When ScLiS2 (P3m1) is calculated with DFT (LDA) (remark: doubtful: it includes the strain energy of another functional's geometry), the heat of formation is -1.89 eV per atom.
We ran PET-MAD-S 1.6 (machine-learned potential) on tetragonal LiZn2GaMg (I-4m2) and found that its heat of formation is -0.06 eV per atom.
When trigonal Ta2Nb2CN (P3m1) is calculated with WC, the heat of formation is -0.79 eV per atom.
We ran DFT-PBEsol on MgCdO2 (R3m) and found that its heat of formation is -1.79 eV per atom.
When tetragonal FrNa2AsTe4 (I-42m) is calculated with DFT (LDA), the heat of formation is -0.45 eV per atom.
We ran MACE-MPA-0 (machine-learned potential) on cubic Mo7Ge (Pm-3) and found that its heat of formation is 0.01 eV per atom.
When N2H8AtCl (F-43m) is calculated with PET-MAD-S 1.6 (machine-learned potential), the heat of formation is -0.55 eV per atom.
When rhombohedral MoAg2 (R-3m) is calculated with RPA@r2SCAN, the heat of formation is 0.40 eV per atom.
We ran DFT-r2SCAN on monoclinic Li2ZnBrCl3 (Cm) and found that its heat of formation is -1.71 eV per atom.
We ran OFR2 on orthorhombic ordered YSb0.2P0.8 (Immm) (remark: doubtful: it includes the strain energy of another functional's geometry) and found that its heat of formation is -1.64 eV per atom.
We ran RPA@r2SCAN on tetragonal Mo2Al (I4/mmm) and found that its heat of formation is -0.14 eV per atom.
When LaZn3Ga (I4mm) is calculated with r2SCAN+rVV10, the heat of formation is -0.50 eV per atom.
We ran DFT (LDA) on orthorhombic BeSnPAs (I2_12_12_1) and found that its heat of formation is -0.20 eV per atom.
We ran DFT-r2SCAN on monoclinic ordered Hg0.5Cd0.5Se0.75Te0.25 (Pm) and found that its heat of formation is -0.45 eV per atom.
We ran SG4 on tetragonal ZrPS (P4/nmm) and found that its heat of formation is -1.38 eV per atom.
When tetragonal Zr2ReRh (P4/mmm) is calculated with AM05, the heat of formation is -0.58 eV per atom.
We ran AM05 on monoclinic Ag5BiF8 (C2/m) (remark: doubtful: it includes the strain energy of another functional's geometry) and found that its heat of formation is -1.20 eV per atom.
When monoclinic Ta2Nb2Au (C2/m) is calculated with WC (remark: doubtful: it includes the strain energy of another functional's geometry), the heat of formation is -0.03 eV per atom.
When orthorhombic CaPb3Se4 (Cmmm) is calculated with DFT-PBEsol, the heat of formation is -0.90 eV per atom.
We ran MACE-MPA-0 (machine-learned potential) on orthorhombic BaZnPt2O6 (Amm2) and found that its heat of formation is -1.15 eV per atom.
When Cs2MoF5 (P4/mmm) is calculated with DFT (LDA) (remark: not the ground state; doubtful: it includes the strain energy of another functional's geometry), the heat of formation is -2.68 eV per atom.
We ran N12 on TaTi3C2 (Pm) and found that its heat of formation is -0.65 eV per atom.
When cubic RuAl3 (Pm-3n) is calculated with DFT-HSE06, the heat of formation is -0.55 eV per atom.
We ran r2SCAN+SOC on tetragonal AlRuAs (P4/nmm) and found that its heat of formation is -0.39 eV per atom.
We ran DFT-PBEsol on tetragonal Pd5In7 (I4mm) and found that its heat of formation is -0.46 eV per atom.
We ran DFT-HSE06 on CsGaF4 (P4/mmm) and found that its heat of formation is -2.89 eV per atom.
We ran optB88-vdW on hexagonal MgHf2C (P6_3/mmc) and found that its heat of formation is -0.53 eV per atom.
We ran DFT-HSE06 on AgAuCuZn (Pmmm) (remark: doubtful: it includes the strain energy of another functional's geometry) and found that its heat of formation is -0.10 eV per atom.
When orthorhombic Hf2ZrPt3Ni3Zn3 (Imm2) is calculated with DFT-HSE06, the heat of formation is -0.71 eV per atom.
When tetragonal Li2Pd3Zn (P4/mmm) is calculated with r2SCAN+SOC, the heat of formation is -0.49 eV per atom.
When monoclinic Ti6Al3CN2 (C2/m) is calculated with optB88-vdW (remark: doubtful: it includes the strain energy of another functional's geometry), the heat of formation is -1.08 eV per atom.
When orthorhombic Sr2MgAs2 (Cmc2_1) is calculated with PBEsol+D3(BJ) (remark: doubtful: it includes the strain energy of another functional's geometry), the heat of formation is -1.09 eV per atom.